First-principles data

crystal, symmetry, system, theory, remark, density of states N(E) averaged over approximately EF ± 0.4 eV [states/eV per atom]
AgCu6, R-3, "Zn substituting for Ag, 1 in 4", WC, -, 0.285
Hf4ZnInN2, P-6m2, "neutral missing N atom (VN), cell size N_atoms = 32", r2SCAN meta-GGA, -, 0.415
Mo7RuN8, P3m1, "C substituting for N (site 4 of 4), 1 in 16", HISS, -, 0.267
RbAgInCl6, C2, "neutral interstitial Ag (Ag_i), cell size N_atoms = 27", HISS, "doubtful: the average over energy may be far from the value at the Fermi level itself, and can even change the other way", 0.359